Simulation summary

| Crystal | Case | Method | Remark | Result |
|---|---|---|---|---|
| pristine TiN(100) | reaction Ru(EtCp)(NC4H4) → C11H12NRu* + H* (by C-H scission, on the surface's metal atoms; Ru(EtCp)(NC4H4) = (ethylcyclopentadienyl)(pyrrolyl)ruthenium) at a full inhibitor layer of bis(dimethylamino)dimethylsilane (bound by SiMe2(NMe2)2 → SiC4H12N* + C2H6N*; 1.1 per nm²), surface cell area 1.78 nm² | r2SCAN+rVV10 | an unconfirmed saddle | TS bond length of the reacting C–H pair 1.75 Å; TS bond length of the reacting H–Ti pair 1.83 Å; TS bond length of the reacting C–Ti pair 2.15 Å |
| non-crystalline Si3N4 with 4.3 surface NH2 and 4.3 surface NH per square nanometer | reaction Mo(CO)6 → MoC6O6(NH2)* (in which the surface's Si-N bond parts, with what it took from the surface in brackets) at a full inhibitor layer of octylphosphonic acid (bound by OctPO3H2 + NH2* → PC8H18O3* + NH3; 4.3 per nm²), in-plane cell area 1.16 nm², pressure of the gas 10 Pa | transition-state theory on rev-vdW-DF2//r2SCAN+rVV10 | not checked against measurements; from a constrained structure, not a true saddle; its edge-sharing tetrahedra may be unusually reactive; one patch of a glass that a learned potential made; other bonds change too; the slab has a lower form; with estimated vibrations | log10 of the rate constant from the adsorbed state in s⁻¹ at 250 °C -68.5 |
| bare Ru(0001) | bis(ethylcyclopentadienyl)ruthenium adsorbed on a full inhibitor layer of hexanethiol (bound by HexSH → C6H13S* + ½ H2; 5.7 per nm²), less one molecule per cell,, 1.57 nm² cell | transition-state theory on rev-vdW-DF2//r2SCAN+rVV10 | not checked against measurements; with estimated vibrations | base-10 logarithm of the rate constant for desorption of the intact molecule in s⁻¹ at 150 °C 12.8 |
| amorphous Al2O3 with 7.2 OH per nm² after the reaction O-H* + Ru(EtCp)(NC4H4) → O-Ru(EtCp)* + pyrrole | H2 adsorbed, in-plane cell area 1.11 nm², pressure of the gas 10 Pa | transition-state theory on r2SCAN+rVV10 | not checked against measurements; one patch of a glass that a learned potential made; the precursor's own reaction is doubtful; the reference surface relaxed to a lower form; the slab has a lower form | base-10 logarithm of the equilibrium fractional coverage of the intact adsorbate at 250 °C, without reactions -8.3 |
| pristine Cu(111) | reaction Ru(EtCp)(dmpd) → Ru(dmpd)* + EtCp* (Ru(EtCp)(dmpd) = (2,4-dimethylpentadienyl)(ethylcyclopentadienyl)ruthenium) at a full inhibitor layer of aniline (bound by aniline → C6H6N* + ½ H2; 5.4 per nm²), in-plane cell area 1.48 nm², pressure of the gas 10 Pa | transition-state theory on r2SCAN+rVV10 | not checked against measurements; a surface atom is drawn up, over an unknown barrier; from a constrained structure, not a true saddle; the final products' energy is unknown; with estimated vibrations | log10 of the net rate per site in s⁻¹ at 150 °C, ignoring competing reactions -36.1; log10 of the net rate per site in s⁻¹ at 250 °C, ignoring competing reactions -29.4; log10 of the net rate per site in s⁻¹ at 350 °C, ignoring competing reactions -24.9 |
| Ge(100)-2×1:H, with a single H on every dimer atom | SiCl4 adsorbed, surface cell area 1.28 nm² | rev-vdW-DF2//r2SCAN+rVV10 | not checked against measurements | non-dissociative adsorption energy (negative if bound) -0.29 eV |
| Si(100)-(2×1), with one NH2 and one H on each dimer, and every NH2 on the same side of the row | reaction N-H* + HfCp(NMe2)3 → N-Hf(NMe2)3* + CpH (HfCp(NMe2)3 = (cyclopentadienyl)tris(dimethylamido)hafnium), 1.18 nm² cell | rev-vdW-DF2//r2SCAN+rVV10 | r2SCAN+rVV10 missed its lab check on barriers; a higher saddle may lie on the way; crowded by its periodic images | activation barrier relative to the adsorbed state 1.49 eV; transition-state energy referenced to the reactants at infinite separation 0.82 eV |
| Mo(110), with half a layer of O in threefold hollows (2×1) | reaction MoO2Cl2 → MoO2Cl* + Cl*, 1.12 nm² cell | RPBE//r2SCAN+rVV10 | not checked against measurements; other bonds change too; the path was followed in a higher electronic state | E(adsorbed products) − E(separated reactants) -0.08 eV |